Within r²SCANh, monoclinic PdTiO4 (space group P2/c, monoclinic) is found to have a computed band gap E_g of 1.56 eV.
bixbyite-type Ti2O3 was studied in r²SCAN+U, where its total magnetic moment per atom equals 0.40 μB/atom.
monoclinic NiTi2NbN5 (space group C2/m, monoclinic) was studied in DFT-r2SCAN, where its computed band gap E_g equals 0.00 eV.
monoclinic BaAlRhO4 (space group Pc, monoclinic) was studied in DFT-r2SCAN, where its cell volume per atom equals 14.4 Å³ per atom.